First-principles data

Within PBEsol, CaPt3CuB (space group P6/mmm) is found to have a calculated density of 12.65 g/cm³, an average nearest-neighbor distance of 2.402 angstrom, a cell length a of 5.452 angstrom, a unit-cell edge length c of 7.133 angstrom and an average Pt-site bond length (2 nearest neighbors) of 2.171 angstrom.
Sc2ZrNiCu2Ga3 (space group Imm2) was studied in r2SCAN, where its calculated density equals 6.691 g/cm³, its average nearest-neighbor distance equals 2.584 angstrom, its cell length a equals 6.980 angstrom, its unit-cell parameter b equals 11.88 angstrom and its unit-cell edge length c equals 6.894 angstrom.
HfIrNiSi2 (space group Cccm) was studied in r2SCAN, where its calculated density equals 11.23 g/cm³, its average nearest-neighbor distance equals 2.401 angstrom, its cell length a equals 5.334 angstrom, its unit-cell parameter b equals 9.766 angstrom, its unit-cell edge length c equals 5.511 angstrom and its average Ir-site bond length (4 nearest neighbors) equals 2.366 angstrom.
Within r2SCAN, CdHgSSe (space group I-4m2) is found to have a calculated density of 6.401 g/cm³, an average nearest-neighbor distance of 2.590 angstrom, a cell length a of 8.537 angstrom and a unit-cell edge length c of 12.08 angstrom.
Cs2RbIrF6 (space group I4/m) was studied in PBEsol, where its calculated density equals 5.547 g/cm³, its average nearest-neighbor distance equals 2.294 angstrom, its cell length a equals 6.516 angstrom, its unit-cell edge length c equals 9.271 angstrom and its average Ir-site bond length (6 nearest neighbors) equals 2.012 angstrom.
SiPb (space group I-4m2) was studied in r2SCAN, where its calculated density equals 8.072 g/cm³, its average nearest-neighbor distance equals 2.881 angstrom, its cell length a equals 5.542 angstrom, its unit-cell edge length c equals 3.152 angstrom and its average Pb-site bond length (6 nearest neighbors) equals 2.971 angstrom.
Within HSE06, Cd4HgSe5 (space group I-4) is found to have a calculated density of 5.956 g/cm³, an average nearest-neighbor distance of 2.662 angstrom, a cell length a of 9.733 angstrom, a unit-cell edge length c of 6.152 angstrom and an average Hg-site bond length (4 nearest neighbors) of 2.677 angstrom.
Within PBEsol, MgMnPd2 (space group R-3m) is found to have a calculated density of 8.162 g/cm³, an average nearest-neighbor distance of 2.680 angstrom, a cell length a of 4.377 angstrom, a unit-cell edge length c of 10.74 angstrom and an average Pd-site bond length (8 nearest neighbors) of 2.682 angstrom.
Sc6Sn2S (space group P-3m1) was studied in r2SCAN, where its calculated density equals 4.522 g/cm³, its average nearest-neighbor distance equals 2.616 angstrom, its cell length a equals 6.538 angstrom, its unit-cell edge length c equals 5.349 angstrom and its average S-site bond length (6 nearest neighbors) equals 2.457 angstrom.
PbMg2Se3 (space group P21/m) was studied in PBEsol, where its calculated density equals 5.939 g/cm³, its average nearest-neighbor distance equals 2.781 angstrom, its cell length a equals 6.993 angstrom, its unit-cell parameter b equals 3.995 angstrom, its unit-cell edge length c equals 9.864 angstrom and its β (conventional cell) equals 90.26 deg.
Within PBEsol, Y3Co2In3 (space group P-62m) is found to have a calculated density of 7.174 g/cm³, an average nearest-neighbor distance of 2.825 angstrom and an average Co-site bond length (9 nearest neighbors) of 2.841 angstrom.
Al7Ni5 (space group Pmm2) was studied in PBEsol, where its calculated density equals 5.189 g/cm³, its average nearest-neighbor distance equals 2.435 angstrom, its cell length a equals 2.804 angstrom, its unit-cell parameter b equals 7.845 angstrom, its unit-cell edge length c equals 7.018 angstrom and its average Al-site bond length (12 nearest neighbors) equals 2.684 angstrom.
In the lab, HfCo2Sn (AlCu2Mn type, Fm-3m) shows a density of 11.56 g/cm³ (X-ray density). HfCo2Sn (space group P4/mmm) was studied in PBEsol, where its calculated density equals 11.56 g/cm³ and its average nearest-neighbor distance equals 2.679 angstrom.
Within r2SCAN+rVV10, As4SeS (space group P-3m1) is found to have a calculated density of 5.277 g/cm³, an average nearest-neighbor distance of 2.540 angstrom, a cell length a of 3.646 angstrom, a unit-cell edge length c of 22.45 angstrom and a mean first-shell distance at the As site of 2.732 angstrom.
Ti2FeIr2PdTl2 (space group P-4m2) was studied in PBEsol, where its calculated density equals 14.08 g/cm³, its average nearest-neighbor distance equals 2.699 angstrom, its cell length a equals 4.136 angstrom, its unit-cell edge length c equals 7.250 angstrom and its average Tl-site bond length (14 nearest neighbors) equals 2.925 angstrom.
Within HSE06, Mg6TiO8 (space group Fm-3m) (+2% uniaxial strain along [001]) is found to have a calculated density of 3.541 g/cm³, an average nearest-neighbor distance of 2.027 angstrom, a shortest Mg–neighbor distance in the first coordination shell of 2.095 angstrom, a longest center-to-vertex distance in the Mg coordination polyhedron of 2.153 angstrom and an average transverse strain of -0.509 %.